[the study of doping limits (r²SCAN, against HSE06's band edges)] BeHgS2 in I-42d: n-type doping limit below the conduction-band bottom = 0.50 eV, p-type doping limit above the valence-band top = 0.06 eV, lower doping limit = 0.06 eV